ordered W0.875Mo0.125 [Im-3m] by r²SCAN -> mean Bader charge (W) -0.02 e, mean Bader charge (Mo) 0.17 e
Ag2MgCl5 [C2/m] by r2SCAN+rVV10 -> unscreened plasma energy of free electrons 2.32 eV, least unscreened plasma energy over polarisations 0.28 eV, lowest plasmon 1.94 eV, interband onset 0.60 eV, width of clear window above plasmon 2.88 eV, sunlight absorbed by an opaque piece 77 %
K3PaSe8 [I-42m] by r2SCAN+rVV10 -> energy above hull 2 meV/atom, cohesive energy 3.68 eV/atom, density 4.37 g/cm³, formation energy with spin-orbit coupling -1.078 eV/atom
Na3Tl2RuO6 [C2/m] by r²SCAN -> states at Fermi level with spin-orbit coupling 0.21 per eV per atom